Computed values

According to PBE0-D3(BJ) on r2SCAN+rVV10 geometries, the reaction Si-CH3 + H2S → Si-SH + CH4 of one molecule with one Si-CH3 bond in carbon-doped oxide (SiCOH) with one CH3 for every three Si (amorphous Si30C10O55H30 model) (single site chosen for a low-energy transition state: bond length 1.84 Å, Si under attack with 3 O and 1 C neighbors, departing C with 3 H and 1 Si neighbors and angles to the bond of 109°, 111° and 112°) (remark: the same calculation in r2SCAN+rVV10 missed its lab check on reaction energies; the glass is a bond-switching model) has a net reaction energy (zero at infinitely separated molecule and glass, byproduct evolved as free gas, exothermic negative) of -0.65 eV.
According to r²SCAN, substitutional Mn_Ni at the coincidence boundary between NiAl (110) and N-terminated wz-AlN (000-1) (site of lowest segregation energy, one solute atom per 0.93 nm², near-coincidence match of 8:11 surface cells, in-plane rotation 12.4°, misfit accommodated by straining AlN 3.7% and -2.7%) (remark: an idealized interface, with no sites tried inside the AlN) has a smallest Mn-Ni spacing around the Mn solute of 2.44 Å, a smallest Mn-Al spacing around the Mn solute of 2.58 Å, a Bader charge of solute Mn of 0.43 e, a m_Hirshfeld of the Mn solute of 3.47 μ_B and a Voronoi cell volume of the Mn solute of 12.1 Å^3.
At the r2SCAN+rVV10 level, Si in an interstitial position in orthorhombic Sb2Se3 (Pnma) shows a distance between Si and its nearest neighbor Se in the +4 charge state of 2.23 Å, a distance between Si and its nearest neighbor Se in the +2 charge state of 2.27 Å and a distance between Si and its nearest neighbor Se in the 0 charge state of 2.31 Å.
At the r2SCAN on HSE06 geometries level, interstitial Ti in diamond-cubic Ge (Fd-3m) (at the measured lattice, charge +1, spin 3/2, about Td symmetry, nucleus: Ge with 4 Ge at 2.44 to 2.45 Å, 4.71 Å from the atom with the most spin, mean of 12 alike) shows a ∫(ρ↑ − ρ↓) dV over the atom's Voronoi cell of 0.003 electrons.